formula; space group; lab value; theory; energy of formation [eV/atom]
ferric fluoride; Pmma; FeF3 (D0_12, R-3c): formation enthalpy -1041.8 kJ/mol (298 K); HSE06; -2.7